DFT results

Formula	Symmetry	Method	Remark	Maximum zone-center phonon frequency (no LO-TO splitting) [cm^-1]
hexagonal Sc3In	P63/mmc	PBEsol	without LO-TO splitting	248